Computed values

We ran rev-vdW-DF2 on Ge2Sb2S2Te3 (Cm, No. 8) (remark: doubtful) and found that its mean electron effective mass is 0.23 electron masses.

We ran EV93 on the lanthanum cobalt aluminum oxide La2CoAlO6 (R-3, No. 148) and found that its mean electron effective mass is 1.36 electron masses.

When the potassium chromium hydride K3CrH6 (Fm-3m, No. 225) is calculated with r²SCAN+rVV10, the mean electron effective mass is 0.72 electron masses.

When Ir2As2TeSe (P21, No. 4) is calculated with r²SCAN (remark: doubtful), the mean electron effective mass is 0.35 electron masses.

When the rubidium silver zinc sulfide RbAgZnS2 (Cmme, No. 67) is calculated with GGA-PBEsol, the mean electron effective mass is 0.34 electron masses.

When the lanthanum gold sulfide La3AuS6 (P-1, No. 2) is calculated with r²SCAN, the mean electron effective mass is 1.27 electron masses.

We ran GGA-PBEsol on SiGe4C3 (I-42m, No. 121) (remark: doubtful: the gap is so narrow that the bands may be inverted) and found that its mean electron effective mass is 0.15 electron masses.

When Mg3Se2S (Pm, No. 6) is calculated with r²SCAN, the mean electron effective mass is 0.24 electron masses.

We ran HSE06 on Ba4S3O (P-43m, No. 215) and found that its mean electron effective mass is 0.41 electron masses.

When KAs2 (C2/m) is calculated with LDA (remark: doubtful: the gap is so narrow that the bands may be inverted), the mean electron effective mass is 0.15 electron masses.

We ran r²SCAN on the barium strontium nickel hydride BaSrNiH4 (Cmcm, No. 63) and found that its mean electron effective mass is 0.53 electron masses.

We ran r²SCAN on Sr4ZnHg3O8 (R-3m) and found that its mean electron effective mass is 0.61 electron masses.

We ran GGA-PBEsol on Li2MnTeO6 (C2, No. 5) (remark: doubtful) and found that its mean electron effective mass is 1.03 electron masses.

We ran r²SCAN+rVV10 on MgAs2P2 (P21/c) and found that its mean electron effective mass is 0.37 electron masses.

When Mn3Al3Si2Ge (Fmm2, No. 42) is calculated with r²SCAN (remark: doubtful), the mean electron effective mass is 1.04 electron masses.

We ran rVV10 on a sheet of La2SnI2 (P-3m1) (1 layer) (remark: doubtful: the gap is so narrow that the bands may be inverted) and found that its mean electron effective mass is 0.22 electron masses.

We ran r²SCAN on the scandium lithium silver selenide Sc2LiAgSe4 (Ima2, No. 46) and found that its mean electron effective mass is 0.68 electron masses.

When InAl2NP2 (Imm2, No. 44) is calculated with GGA-PBEsol, the mean electron effective mass is 0.16 electron masses.

We ran LDA on the rubidium sodium copper arsenide RbNaCuAs (Ama2, No. 40) and found that its mean electron effective mass is 0.24 electron masses.

We ran r²SCAN+rVV10 on ScCuOS (R-3m, No. 166) and found that its mean electron effective mass is 1.32 electron masses.

When Pb2HgS3 (C2/m) is calculated with HSE06, the mean electron effective mass is 0.21 electron masses.

We ran HLE17 on Al8P5Bi2As (Pm, No. 6) (remark: doubtful) and found that its mean electron effective mass is 0.30 electron masses.

We ran WC on bismuth selenoiodide (BiSeI) (Pnma, No. 62) and found that its mean electron effective mass is 0.30 electron masses.

We ran LDA on Ba3Sr3BiSb2Cl3 (Cm) (remark: doubtful) and found that its mean electron effective mass is 0.43 electron masses.